Computed values

Q: What does r2SCAN0 give for orthorhombic ordered Ge0.5Si0.5O2 (space group Fdd2, No. 43) (-1.5% uniaxial strain along [001])?
A: The computed smallest direct gap is 7.613 eV.

Task: estimate the revPBE0 result for cubic SiH4 (space group I-43m, No. 217) (-1.6% biaxial strain in the (111) plane).
Answer: computed smallest direct gap 9.191 eV